The band of the rock of CH3 bonded to Si (mixed with the antisymmetric Si-C stretch of CH3 bonded to Si; the 3rd highest in wavenumber of 3 such; 2 modes per cell) at the reacting site before the step O-SiMe3* + Si2Cl6 → O-Si(SiCl3)Cl2* + SiMe3Cl (earlier: SiMe3(NMe2) binds at O-H and loses NMe2 as HNMe2; SiCl3 = trichlorosilyl) on SiO<sub>2</sub>(101) (α-cristobalite, 4.9 single silanols/nm²) (A<sub>cell</sub> = 1.6 nm²) was studied in rev-vdW-DF2 (remark: not checked against measurements; less sure, as it couples to atoms that were held), where its infrared intensity (per cell, field normal to the surface) equals 0.2 km/mol. Within PBE0-D3(BJ)//ωB97X-D3(BJ), the product complex of the gas-phase protolysis Zr(N(CH<sub>3</sub>)<sub>2</sub>)4 + HCl → Zr(N(CH<sub>3</sub>)<sub>2</sub>)3Cl + HN(CH<sub>3</sub>)<sub>2</sub> (singlet spin state) (remark: not checked against measurements) is found to have an enthalpy at 298 K relative to the separated reactants of -178.8 kJ/mol. Within PBEsol ΔSCF on r²SCAN geometries, the (Ba<sub>Hf</sub>–Ta<sub>Hf</sub>) defect complex in monoclinic hafnia in P2<sub>1</sub>/c (charge -1, atom: Ba with 7 O at 2.36 to 2.59 Å, part of the defect) (remark: such values missed their lab check, which had only other elements) is found to have a core-level Ba 3d binding-energy shift (relative to Ba on Hf's site at charge -2) of 0.27 eV. The (F<sub>O</sub>–La<sub>Hf</sub>) defect complex in zircon-type hafnium orthosilicate (charge -1, spin 1/2, about Cs symmetry, nucleus: F with 1 Si at 1.85 Å, 1 Hf at 2.37 Å and 1 La at 2.42 Å, part of the defect, 1.85 Å from the atom with the most spin) was studied in HSE06 (remark: this charge is never the stable one; in a test radical the isotropic part was over 25% off the all-electron value), where its isotropic ¹⁹F hyperfine coupling a equals -4.77 MHz and its axial ¹⁹F hyperfine coupling b (A∥ = a + 2b) equals 1.55 MHz. Within HSE06 on r²SCAN geometries, a Zn atom (bonded to 4 O and 1 H; to 4 O without the defect; 2.16 Å from the defect) at interstitial H (charge -1; as H on metal; nearest metals In at 1.8 Å, Zn at 2.2 Å, In at 2.8 Å, In at 3.2 Å and In at 3.2 Å) in amorphous indium gallium zinc oxide with an atomic ratio of In:Ga:Zn = 10:1:1 (remark: such values missed their lab check; a learned potential made the glass; usually not the lowest form at this charge; includes a lasting rearrangement of the glass) is found to have a quadrupole coupling C_Q of ⁶⁷Zn of -18.4 MHz. A C atom (in a molecule with no bond to the surface; bonded to H, O and C) of intact adsorbed benzaldehyde on hydroxyl-terminated α-Al<sub>2</sub>O<sub>3</sub>(0001) at a bridging OH coverage of 15.3 nm⁻² (adsorbed at an areal density of 0.73/nm²) was studied in r²SCAN ΔSCF on r²SCAN+rVV10 geometries (remark: its lab check passed, but had no case like this; less sure, as electrons probably drifted into a level that the hole pulls down), where its core-level C 1s binding energy (from the vacuum level of the adsorbate-free surface, calibrated to one measured line) equals 291.79 eV. BN in P63mc (wurtzite structure, in shear on (0001) along [1-100], other stresses relaxed) was studied in r²SCAN (remark: past the first instability in r2SCAN), where its lowest phonon frequency (over a small supercell's wavevectors without the translations, negative if imaginary, at 28% shear strain) equals 4.63 THz. InSb (F-43m) with Cd on 1.56% of the In sites (2.3×10²⁰ cm⁻³) (periodic array of neutral dopants, at the undoped r2SCAN+rVV10 lattice, no spin-orbit coupling) was studied in LAK on r²SCAN geometries (remark: not checked against measurements), where its theoretical band gap of the undoped host equals 0.346 eV. Within RPBE//r²SCAN+rVV10, the etch step NF3(g) → F (on 1 Si) + NF2 (on 1 Si) (NF3 breaking its N-F bond) on Si(111)(2×2) surface reconstructed with adatoms and rest atoms, no adsorbates (A = 1.54 nm² per surface cell) (remark: not checked against measurements) is found to have an adsorption energy before reaction (negative if bound) of 0.11 eV and a reaction energy (from the separated reactants to the product) of -4.16 eV. Within HISS, Si dangling bond back-bonded to two Si and one O near the HfSiO<sub>4</sub>/Si(001) interface (0.6 Å into the Si from interface 2, the lower (001) face of Si against HfSiO4, total charge 0, reaction: Si-H + H′2 → Si-H′ + HH′) (remark: one path at one site in one model; the same calculation in HSE06 missed its lab check) is found to have a forward barrier of 2.21 eV, a reverse barrier of 2.20 eV and a reaction energy (final less initial state) of 0.01 eV. I-doped ZnTe (F-43m, 5.6×10²⁰ cm⁻³, 3.12% of Te sites substituted) (without spin-orbit coupling, r2SCAN+rVV10 cell size and shape kept as before doping, periodically spaced neutral dopants) was studied in r²SCAN (remark: the same calculation in HSE06 missed its lab check), where its theoretical change in the band gap (undoped host with as many electrons in jellium) equals -0.008 eV. Within r²SCAN, the (N<sub>O</sub>–Zn<sub>Ga</sub>) defect complex in β-gallium(III) oxide in C2/m (ground-state structure at each charge state q) (remark: not checked against measurements) is found to have a lowest principal value of the elastic dipole (positive if it expands the crystal) (charge 0) of -3.3 eV, a middle principal value of the elastic dipole (positive if it expands the crystal) (charge 0) of 7.1 eV and a highest principal value of the elastic dipole (positive if it expands the crystal) (charge 0) of 12.0 eV. Within r²SCAN+rVV10, one Kr atom in InGaZnO<sub>4</sub> (amorphous) (most favorable site in one cell, center to nearest glass atom 2.27 Å before insertion, shortest contact after insertion 2.65 Å for Kr–Zn) (remark: not checked against measurements; a learned potential made the glass; bonds of the glass change) is found to have a solution energy (from the free gas, negative if bound) of 1.68 eV and a zero-point correction to the solution energy of 0.03 eV. a V_O defect in the vicinity of the interface between HfO<sub>2</sub> and the In-terminated (001) surface of InP (1.2 Å into the amorphous HfO2 from interface 1, the upper cation-terminated (001) face of InP against HfO2, at a site bonded to 2 Hf + 1 In) was studied in TASK (remark: one site in one model; shallow levels aren't counted; a nearby site is lower; a lower state of another sort isn't counted; a lower structure may be missing), where its stable charge with the Fermi level at the VBM of InP equals 2 e and its stable charge with the Fermi level at the CBM of InP equals 0.00 e. An O atom (bonded to 4 In; 3.24 Å from the defect) at an O vacancy with one H 2.5 Å away (charge -1; as H on metal; the missing O was bonded to 3 In; the metals nearest to the vacant site are In at 1.6 Å, In at 1.9 Å, In at 2.2 Å, Ga at 3.2 Å and In at 3.5 Å) in amorphous InGaO_x (In/Ga = 1/1) was studied in r²SCAN (remark: such values missed their lab check; a learned potential made the glass; metals trap two of the electrons, and in HSE06 such forms are almost never as stable as charge +1; the sign means little, as η is near 1), where its quadrupole coupling C_Q of ¹⁷O equals -2.30 MHz and its field-gradient asymmetry η equals 0.99. MoCl5 adsorbed on hydroxylated wurtzite ZnO(0001), with 5.6 bridging OH per nm² (coverage 0.92 per nm², reacted: split into MoCl4 (on O and Zn) and Cl (on Zn), 1 Mo-Cl bond opened) was studied in r²SCAN+rVV10 (remark: not checked against measurements; the slab has an unscreened polarization field; other products may be lower), where its reactive adsorption energy from the gas (negative if exothermic) equals -5.27 eV.